First-principles data

Task: estimate the HSE12s result for RaNa₂SiS₄ (I4̄2m).
Answer: median optical transition energy 7.754 eV

Task: estimate the DSH result for CoRhAs₂S₂ (P2₁).
Answer: median optical transition energy 4.159 eV

Q: What does PBEsol give for La₂VAsO₈ (I4̄m2)?
A: The median optical transition energy is 8.226 eV.

Q: What does LDA give for CuAgHgSiSe₂Te₂ (Aem2)?
A: The median optical transition energy is 2.771 eV.